Q: What does PBE0-D3(BJ)//ωB97X-D3(BJ) give for dissociative electron ionisation of an isolated MoHF4 molecule into MoHF3⁺, atomic fluorine and 2 outgoing electrons (remark: not checked against measurements)?
A: The E_th (thermochemical, 0 K) is 13.27 eV.

Q: What does r²SCAN-D4/SMD//B3LYP-D4 give for the aqueous cleavage of the Si-O bond of SiH-O at a corner of the cage Si4O6, whose other corners bear H (a cluster model of hydrogen silsesquioxane) by F⁻ (plus 3 explicit H2O, etchant conc. 1 M, proceeding associatively) (remark: this method missed its lab check)?
A: The G_rel of the reactant complex (RC) at 25 °C, with the infinitely separated reactants set to zero is 40.8 kJ mol⁻¹, the free energy of the adduct intermediate relative to the isolated reactants at 25 °C is -5.8 kJ mol⁻¹, the ΔG(isolated reactants → transition state 2) for cleavage of the Si–O bond at 25 °C is -1.7 kJ mol⁻¹ and the product-complex free energy at 25 °C, referenced to the free reactants is -68.5 kJ mol⁻¹.

Q: What does rev-vdW-DF2 give for the reaction Al(N(CH3)2)(EtCp)* → Al(N(CH3)2)* + (EtCp)* on Al-terminated RuAl(100) (remark: this method puts whole depositions too far uphill)?
A: The surface reaction energy ΔE, each adsorbate in its own cell is 0.14 eV.

Task: estimate the transition-state theory on HSE06-D3(BJ)//r²SCAN+rVV10 result for the reaction Hf-N-H* + Ti(NMe2)4 → Hf-N-Ti(NMe2)3* + HNMe2 (next cycle's ligand exchange; following N-H* + HfCl4 → N-HfCl3* + HCl and then N-HfCl3* + NH3 → N-HfCl2(NH2)* + HCl and then N-HfCl2(NH2)* + NH3 → N-HfCl(NH2)2* + HCl and then N-HfCl(NH2)2* + NH3 → N-Hf(NH2)3* + HCl; the grafted Hf is bonded to one N and two NH2 of the surface) on β-Si3N4(0001) bearing 6.0 NH2 groups and 6.0 NH groups per nm² (surface cell area 1.50 nm²) (remark: r2SCAN+rVV10 missed its lab check on barriers).
Answer: log10 of the rate constant in s⁻¹ from the adsorbed state at 100 °C 3.4, log10 of the rate constant in s⁻¹ from the adsorbed state at 200 °C 5.2, log10 of the rate constant in s⁻¹ from the adsorbed state at 300 °C 6.3 and log10 of the rate constant in s⁻¹ from the adsorbed state at 400 °C 7.1